Computed values

| formula | space group | system | functional | remark | result |
|---|---|---|---|---|---|
| Ti3Au | P4/mmm | - | HSE06 | - | density of states N(E) averaged over approximately EF ± 0.2 eV 0.559 states/eV per atom; mean Fermi velocity ⟨vF⟩ 2.938 10⁵ m/s |
| MoCu | Amm2, orthorhombic | - | r²SCAN | - | λep 0.716; electron mean free path λ (300 K) 2.467 nm |
| Zr₃NiO | Cmcm, orthorhombic | -1% biaxial strain parallel to (001) | r²SCAN | - | average volume per atom 16 Å³/atom |
| PdCu₄In | F-43m, cubic | - | GGA-PBEsol | - | resistivity ρ at 300 K 14 micro-ohm cm |
| TaVIr₆Al₄ | I4/mmm, tetragonal | -1.2% strain applied along the [001] axis | r²SCAN | without LO-TO splitting | highest-frequency Γ mode without LO–TO splitting 412 cm⁻¹ |
| Nb4NiRu | P2/m | - | r2SCAN+rVV10 | doubtful: the cell and its end members may not have kept one structure | formation energy referenced to the I4/mmm phases of Nb₂Ru and Nb₂Ni 110.6 meV atom⁻¹ |
| SrCuGa2Sn | Imm2 | - | HISS | - | theoretical band gap Eg 0.0 eV |
| B2NP | P3m1 | - | GFN1-xTB (tight binding) | - | K0 218 GPa |
| Ta₂WZrC₄ | Cmmm, orthorhombic | - | r²SCAN | - | D_calc 12.59 g/cc; nearest-neighbor distance averaged over all atoms 2.220 Å; unit-cell parameter a 6.347 Å; unit-cell edge length b 8.970 Å; c-axis lattice parameter 3.174 Å; avg. NN distance at the Zr site (6 neighbors) 2.291 Å |
| LuTeH | P-6m2, hexagonal | - | r²SCAN | - | static dielectric constant ε0 17 |
| NaAlS₂ | R-3m, rhombohedral | - | HSE06 | - | theoretical band gap Eg 3.6 eV |
| Hf2NiS4 | Cm | - | GGA-PBEsol | - | GH 46.02 GPa; isotropic Young's modulus in the Voigt–Reuss–Hill (VRH) scheme 116.2 GPa; highest Γ-point phonon frequency of the simulation cell 392.0 cm⁻¹; νH 0.263; longitudinal wave speed cL in a polycrystal 4.502 km s⁻¹; speed of sound (shear waves, polycrystal) 2.553 km s⁻¹ |
| SrLaCu | Cmcm, orthorhombic | - | GGA-PBEsol | - | K0 22 GPa |
| Ni₂PtMn | P4/mmm, tetragonal | - | GGA-PBEsol | - | average volume per atom 12 Å³/atom |
| KTlS5 | Cm | on the lattice of RbTlS5 | HLE16 | - | mean clamped-ion dielectric constant 3.454; directionally averaged long-wavelength refractive index 1.859 |
| Ir2CoNi | C2/m | - | HSE06 | - | heat of formation -0.1 eV per atom |
| InAl5As3P3 | P3m1 | -2% biaxial strain in the (0001) plane | GFN1-xTB (tight binding) | without LO-TO splitting | highest-frequency Γ mode without LO–TO splitting 436 cm⁻¹ |
| InSnF₅ | Immm, orthorhombic | - | r²SCAN | without LO-TO splitting | highest-frequency Γ mode without LO–TO splitting 576 cm⁻¹ |
| 4H-SiC | - | -2.4% biaxial strain parallel to (0001) | PBEsol+D3(BJ) | - | strain energy Es 25.00 meV atom⁻¹; average in-plane stress (tensile positive) -16.23 GPa |
| Mo₂GeSn | R-3m, rhombohedral | - | GGA-PBEsol | - | density of states N(E) averaged over approximately EF ± 0.2 eV 0.836 states/eV per atom |
| Pd₂Si | Fm-3m, cubic | - | HISS | - | density of states N(E) averaged over approximately EF ± 0.2 eV 0.366 states/eV per atom; mean Fermi velocity ⟨vF⟩ 8.450 10⁵ m/s |
| Ti₆SeO₅ | P-62m, hexagonal | +2% biaxial strain parallel to (10-10) | GFN1-xTB (tight binding) | without LO-TO splitting | highest-frequency Γ mode without LO–TO splitting 359 cm⁻¹ |
| YNbO₄ | P2/c, monoclinic | - | GGA-PBEsol | - | me* 1.83 m0 |
| YIn₂AlN₄ | I-4, tetragonal | fixed ScIn₂AlN₄ cell | LDA | - | theoretical lowest direct bandgap 1.964 eV |